First-principles data

Ag1 Al2 La1 [No. 63] by r²SCAN → E_form -0.43 eV per atom
Ag6 Au1 In1 [No. 123] by r²SCAN → E_form -0.05 eV per atom
F6 Li1 O2 Re2 [No. 5] by r²SCAN → E_form -2.33 eV per atom
Ir1 Mg5 Rh4 [No. 123] by r²SCAN → E_form -0.43 eV per atom
Br1 I1 Nb2 S2 [No. 44] by r2SCAN+rVV10 → E_form -1.15 eV per atom
F1 Na5 O16 Si4 Tb4 [No. 82] by r²SCAN → E_form -3.21 eV per atom
As1 Ba2 Bi1 Sn1 [No. 11] by r2SCAN+rVV10 → E_form -0.96 eV per atom
Ga1 Pt1 Tm1 [No. 62] by r²SCAN → E_form -1.24 eV per atom
S1 Sc1 Y1 [No. 156] by r²SCAN → E_form -1.43 eV per atom
Ba3 Eu2 Mo1 O9 [No. 12] by r²SCAN → E_form -2.90 eV per atom
Au1 Se2 Y3 [No. 71] by r2SCAN+rVV10 → E_form -1.66 eV per atom
Au6 Ba12 Sb1 [No. 204] by r²SCAN → E_form -0.65 eV per atom